Calculated properties

At the HISS level, a near-interface hydrogen interstitial in SiO₂/4H-SiC(112̄0) (on the a-SiO₂ side, 1.8 Å from interface 1, bonds to O: 1 at charge +1, 1 at charge -1) (remark: one site in one model; its rebonding leaves an atom further out short of a bond; the defect moves or rebonds away from this site; the H stays a proton, with its electrons on the stack's own atoms; its depth differs with its charge; the same calculation in HSE06 missed its lab check) shows a Fermi level above the 4H-SiC VBM at which charge states +1 and -1 have equal formation energy of 2.18 eV.